{"compound": "a 4-atom Ru cluster on bare tetragonal W2N(001), of the β-Mo2N type", "system": "lowest heaped or upright form", "method": "DFT-PBEsol", "remark": "the surface is metastable, as it has a lower form", "minimum Ru–Ru distance within the cluster [Å]": 2.36, "shortest interatomic distance to N in the surface [Å]": 1.98, "cluster net charge from Bader analysis [e]": -1.02, "net Hirshfeld spin moment of the cluster [μB]": 0.0, "adhesion energy of the cluster to the support, without cluster relaxation energy (positive = attractive) [eV]": 14.05}
{"compound": "a 6-atom Ru cluster on bare TiN(100)", "system": "lowest flat-lying form", "method": "r2SCAN+rVV10", "minimum Ru–Ru distance within the cluster [Å]": 2.41, "shortest interatomic distance to N in the surface [Å]": 1.98, "cluster net charge from Bader analysis [e]": -0.82, "net Hirshfeld spin moment of the cluster [μB]": 0.0, "adhesion energy of the cluster to the support, without cluster relaxation energy (positive = attractive) [eV]": 13.01}
{"compound": "Ru_2/h-BN monolayer", "system": "most stable 3D or vertical isomer", "method": "r2SCAN+rVV10", "minimum Ru–Ru distance within the cluster [Å]": 2.15, "shortest interatomic distance to N in the surface [Å]": 2.20, "cluster net charge from Bader analysis [e]": 0.06, "net Hirshfeld spin moment of the cluster [μB]": 3.9, "adhesion energy of the cluster to the support, without cluster relaxation energy (positive = attractive) [eV]": 1.00}
{"compound": "a 4-atom Ru cluster on bare RuAl(110)", "system": "lowest flat-lying form", "method": "DFT-PBEsol", "minimum Ru–Ru distance within the cluster [Å]": 2.34, "shortest interatomic distance to Al in the surface [Å]": 2.45, "cluster net charge from Bader analysis [e]": -1.15, "net Hirshfeld spin moment of the cluster [μB]": 2.0, "adhesion energy of the cluster to the support, without cluster relaxation energy (positive = attractive) [eV]": 12.98}
{"compound": "Ru_3 on the (101) surface of α-cristobalite SiO2 bearing 4.9 F atoms per nm²", "system": "most stable of the structures adsorbed flat", "method": "r2SCAN+rVV10", "minimum Ru–Ru distance within the cluster [Å]": 2.31, "shortest interatomic distance to F in the surface [Å]": 2.15, "cluster net charge from Bader analysis [e]": 0.33, "net Hirshfeld spin moment of the cluster [μB]": 6.0, "adhesion energy of the cluster to the support, without cluster relaxation energy (positive = attractive) [eV]": 1.13}
{"compound": "Ru_5 cluster on the clean α-MoO3(010) surface", "system": "most stable 3D or vertical isomer", "method": "r2SCAN+rVV10", "remark": "an atom lies within the surface", "minimum Ru–Ru distance within the cluster [Å]": 2.25, "shortest interatomic distance to O in the surface [Å]": 1.97, "cluster net charge from Bader analysis [e]": 2.20, "net Hirshfeld spin moment of the cluster [μB]": 3.5, "adhesion energy of the cluster to the support, without cluster relaxation energy (positive = attractive) [eV]": 8.07}
{"compound": "Ru4 on θ-TaN(0001) terminated by a full NH layer in place of the next N", "system": "most stable of the structures adsorbed flat", "method": "DFT-PBEsol", "remark": "a lower flat form between the capping groups may have been missed; an idealized termination", "minimum Ru–Ru distance within the cluster [Å]": 2.19, "shortest interatomic distance to H in the surface [Å]": 2.24, "cluster net charge from Bader analysis [e]": -0.07, "net Hirshfeld spin moment of the cluster [μB]": 0.1, "adhesion energy of the cluster to the support, without cluster relaxation energy (positive = attractive) [eV]": 0.76}
{"compound": "a 6-atom Ru cluster on bare monoclinic ZrO2(-111)", "system": "lowest heaped or upright form", "method": "r2SCAN+rVV10", "remark": "the program warned about an electronic state", "minimum Ru–Ru distance within the cluster [Å]": 2.26, "shortest interatomic distance to O in the surface [Å]": 2.06, "cluster net charge from Bader analysis [e]": 0.38, "net Hirshfeld spin moment of the cluster [μB]": 0.0, "adhesion energy of the cluster to the support, without cluster relaxation energy (positive = attractive) [eV]": 6.99}